## FeF3 [P6322]
r2SCAN+U results
in-plane strain for the best match to the Ni(111) substrate without symmetry breaking: 1.1 %
minimal coincident interface area (MCIA) with Ni(111) at 2% tolerance: 21 Å²
epitaxial strain on Ni(111) (best simple match): 1.1 %